When the reaction O-H* + HfCl4 → O-HfCl3* + HCl at a full inhibitor layer of phenylphosphonic acid (bound by PhPO3H2 + OH* → PC6H5O3* + H* + H2O; 3.3 per nm²), less one molecule per cell, on amorphous HfO₂ film surface with an areal OH density of 6.7/nm² (1.19 nm² cell) is calculated with ωB97M-V//r²SCAN+rVV10 (remark: not checked against measurements; one patch of a glass that a learned potential made), the reaction energy (from the separated reactants to the separated products) is -0.85 eV.